{"compound": "Cu₆AsPS₈", "space_group": "Pm", "method": "HSE", "calculated band gap [eV]": 1.07}
{"compound": "InGaP₂", "space_group": "P3m1", "system": "substitutional cadmium impurity at the gallium site (site 3 of 3), 11.1% Cd substitution", "method": "r²SCAN", "remark": "doubtful", "cell spin magnetic moment [Bohr magnetons]": 0.228, "maximum atom-resolved spin moment [Bohr magnetons]": 0.020}
{"compound": "PbSn₄Se₅", "space_group": "I4/mmm", "system": "(100) facet, 6.3 Å slab", "method": "r²SCAN", "mean nearest-neighbour distance [Å]": 2.809, "vertical distance between the film's topmost and bottommost nuclei [Å]": 4.201, "minimum atomic pair distance r_min [Å]": 2.663}
{"compound": "CdZnS₂", "space_group": "P3m1", "system": "neutral zinc self-interstitial, cell size N_atoms = 36", "method": "GGA-PBEsol", "largest displacement of a host atom [Å]": 0.776}
{"compound": "Pt₆LiPd₃", "space_group": "Pm", "method": "LAK", "remark": "doubtful: it includes the strain energy of another functional's geometry", "energy of mixing ΔE_mix (reference states: Pt₃Pd₂ and Pt₃Li₂, both in space group R-3m) [meV atom⁻¹]": -18.97}
{"compound": "NaMgAs", "space_group": "P4/nmm", "system": "neutral arsenic self-interstitial, cell size N_atoms = 48", "method": "r2SCAN+D3(BJ)", "cell spin magnetic moment [Bohr magnetons]": 1, "maximum atom-resolved spin moment [Bohr magnetons]": 0.158}
{"compound": "tetragonal WSi2", "space_group": "I4/mmm", "system": "(001) surface, 7.9 Å film", "method": "GGA-PBE", "γ_surf [J m⁻²]": 2.43}
{"compound": "HfZrTiN₃", "space_group": "P3m1", "system": "substitutional tin impurity at the titanium site, (0001)-oriented, in-plane biaxial strain of +3%, 1 of 4 sites doped", "method": "GGA-PBEsol", "substitutional energy [eV]": 6.04}
{"compound": "Pb₃Sn₂Se₃S₂", "space_group": "Cm", "method": "HSE", "remark": "doubtful: it includes the strain energy of another functional's geometry", "energy of mixing ΔE_mix (reference states: Pb₃Sn₂S₅ and Pb₃Sn₂Se₅, both in space group C2/m) [meV atom⁻¹]": 1.676}
{"compound": "TiNb₇N₈", "space_group": "Pmm2", "system": "neutral nitrogen vacancy (site 1 of 4), cell size N_atoms = 32", "method": "r²SCAN", "electronic density of states near the Fermi level (within about 0.4 eV) [states/eV per atom]": 0.280}
{"compound": "NbW₂V₃C₃", "space_group": "R3", "method": "TPSS", "volume [Å³/atom]": 11.9}
{"compound": "In₂GaAs₂Sb", "space_group": "P3m1", "system": "neutral indium vacancy (next to 4 As), 24-atom supercell, referenced to the pure elements", "method": "GGA-PBE", "ΔEf [eV]": 2.76}